DFT results

When P-3m1 SiTe2(01-11) on P4/nmm CaHBr(001) is calculated with r2SCAN+rVV10 with HSE06 band edges (remark: this method failed a lab check: a barrier's change between two metals on one substrate), the n-type Schottky barrier is 2.52 eV and the p-type Schottky barrier is 2.64 eV.
We ran r2SCAN with HSE06 band edges on TaIr3 on AlN(000-1) (remark: this method failed its lab check) and found that its n-type Schottky barrier is 2.12 eV and its p-type Schottky barrier is 3.49 eV.
When a PdHg(101) [P4/mmm] contact to As2Se3(010) [P21/c] is calculated with r2SCAN+rVV10 with HSE06 band edges (remark: this method failed a lab check: a barrier's change between two metals on one substrate), the n-type Schottky barrier is 1.00 eV and the p-type Schottky barrier is 0.96 eV.
When a Pd(100) [Fm-3m] contact to TiPtGe(100) [F-43m] is calculated with r2SCAN+rVV10 with HSE06 band edges (remark: this method failed a lab check: a barrier's change between two metals on one substrate), the n-type Schottky barrier is 1.11 eV and the p-type Schottky barrier is 0.39 eV.